r²SCAN predicts that Sn2Mo3V3 (#148) ((2+2) SL) has a density of 8.954 g/cm^3, a mean NN distance of 2.557 Å, a length of lattice vector a of 7.092 Å, a lattice parameter c of 17.32 Å, a mean interatomic distance between molybdenum and its 14 nearest neighbouring atoms of 2.918 Å and a mean interatomic distance between vanadium and its 14 nearest neighbouring atoms of 2.905 Å. r²SCAN predicts that Ga4Pt4YLa (#129) ((2+2) SL) has a density of 11.35 g/cm^3, a mean NN distance of 2.643 Å, a length of lattice vector a of 4.199 Å, a lattice parameter c of 21.36 Å, a mean interatomic distance between lanthanum and its 16 nearest neighbouring atoms of 3.332 Å and a mean interatomic distance between yttrium and its 16 nearest neighbouring atoms of 3.283 Å. GGA-PBEsol gives AgRuRh2Co2 (Pm) (2 + 2 superlattice) a density of 11.26 g/cm^3, a mean NN distance of 2.536 Å, a length of lattice vector a of 7.350 Å, a unit-cell edge length b of 2.661 Å, a lattice parameter c of 8.034 Å and an angle between the a and c axes of the conventional cell of 90.50 degrees. GGA-PBEsol predicts that GaInHgS4 (#3) ((2+2) SL) has a density of 5.131 g/cm^3, a mean NN distance of 2.378 Å, a length of lattice vector a of 5.560 Å, a unit-cell edge length b of 10.69 Å, a lattice parameter c of 5.589 Å and an angle between the a and c axes of the conventional cell of 90.00 degrees. r²SCAN predicts that CoRuNb (#194) has a density of 10.27 g/cm^3, a mean NN distance of 2.508 Å, a length of lattice vector a of 4.216 Å, a lattice parameter c of 5.312 Å and a mean interatomic distance between niobium and its 11 nearest neighbouring atoms of 2.659 Å. r²SCAN gives Cu6PtPdMg4 (#166) ((1+1) SL) a density of 7.355 g/cm^3, a mean NN distance of 2.593 Å, a length of lattice vector a of 4.857 Å, a lattice parameter c of 25.86 Å, a mean interatomic distance between palladium and its 12 nearest neighbouring atoms of 2.713 Å and a mean interatomic distance between platinum and its 12 nearest neighbouring atoms of 2.711 Å. r²SCAN predicts that ordered Ba0.75Sr0.25CaSn0.5Si0.5 (#1) ((2+2) SL) has a density of 3.783 g/cm^3, a mean NN distance of 3.237 Å, a length of lattice vector a of 8.614 Å, a unit-cell edge length b of 9.399 Å, a lattice parameter c of 10.34 Å and a mean interatomic distance between tin and its 9 nearest neighbouring atoms of 3.496 Å. r2SCAN+rVV10 gives 3R-WSe2 (R3m) a density of 9.133 g/cm^3, a mean NN distance of 2.530 Å, a length of lattice vector a of 3.302 Å, a lattice parameter c of 19.74 Å and a mean interatomic distance between tungsten and its 6 nearest neighbouring atoms of 2.531 Å. Experimentally, WSe2 (P63/mmc) has a density of 9.2 g/cm³. r²SCAN gives Li2TaNbO4 (P-3m1) (2 + 2 superlattice) a density of 7.686 g/cm^3, a mean NN distance of 2.114 Å, a length of lattice vector a of 2.898 Å, a lattice parameter c of 20.89 Å, a mean interatomic distance between niobium and its 6 nearest neighbouring atoms of 2.134 Å and a mean interatomic distance between tantalum and its 6 nearest neighbouring atoms of 2.142 Å. r²SCAN gives GaHf4Ge (#125) ((1+1) SL) a density of 12.29 g/cm^3, a mean NN distance of 2.763 Å, a length of lattice vector a of 6.643 Å, a lattice parameter c of 5.245 Å, a mean interatomic distance between germanium and its 10 nearest neighbouring atoms of 2.791 Å and a mean interatomic distance between gallium and its 10 nearest neighbouring atoms of 2.795 Å. r2SCAN+rVV10 gives Al2B2N3Sb (#160) a density of 4.380 g/cm^3, a mean NN distance of 1.786 Å, a length of lattice vector a of 2.842 Å, a lattice parameter c of 38.91 Å and a mean Al NN distance of 1.861 Å. GGA-PBEsol predicts that ordered HgGeSe0.5S0.5 (#25) ((1+1) SL) (remark: doubtful) has a density of 7.741 g/cm^3 and a lattice parameter c of 7.225 Å. r²SCAN gives TaCd2N3 (#36) a density of 7.991 g/cm^3, a mean NN distance of 2.036 Å, a length of lattice vector a of 10.55 Å, a unit-cell edge length b of 6.172 Å, a lattice parameter c of 5.718 Å and a mean interatomic distance between cadmium and its 4 nearest neighbouring atoms of 2.279 Å. GGA-PBEsol predicts that In2Al2CuNiCo2 (#6) ((2+2) SL) has a density of 8.064 g/cm^3, a mean NN distance of 2.483 Å, a length of lattice vector a of 8.511 Å, a unit-cell edge length b of 2.951 Å, a lattice parameter c of 8.587 Å and an angle between the a and c axes of the conventional cell of 90.13 degrees. HSE predicts that CdCaP (#12) has a density of 4.175 g/cm^3, a mean NN distance of 2.739 Å, a length of lattice vector a of 10.06 Å, a unit-cell edge length b of 4.199 Å, a lattice parameter c of 7.053 Å and an angle between the a and c axes of the conventional cell of 101.5 degrees. r²SCAN gives ordered HfV2As0.5P0.5 (#38) ((1+1) SL) a density of 9.032 g/cm^3, a mean NN distance of 2.480 Å, a length of lattice vector a of 7.545 Å, a unit-cell edge length b of 3.379 Å, a lattice parameter c of 9.614 Å and a mean interatomic distance between phosphorus and its 9 nearest neighbouring atoms of 2.499 Å.